Si DB backed by three O atoms near the Si₀.₅Ge₀.₅(001)/SiO₂ interface, Si₀.₅Ge₀.₅ strained to Si, 3.6 Å into the amorphous SiO2 from interface 2, total charge 0, reaction: Si-H + HCl → Si-Cl + H2; HISS (remark: one path at one site in one model; not checked against measurements); energy of the initial state relative to the neutral passivated site alone and HCl in the gas 0.06 eV; energy of the transition state relative to the neutral passivated site alone and HCl in the gas 1.91 eV; reaction energy from separated reactants to separated products -0.68 eV